Simulation summary

Crystal; Method; Remark; Closest Cu contact distance at the base of the step [angstrom]; Bader net atomic charge at the bottom of the step [e]; Absolute Hirshfeld spin magnetic moment at the base of the step [μB]
lone copper adatom at an A step on Cu(111) whose edge has tin in every second site; r2SCAN+rVV10; "the adatom is metastable, as it's lower once it enters or rearranges the surface; the added element's arrangement is assumed"; 2.37; 0.01; 0.00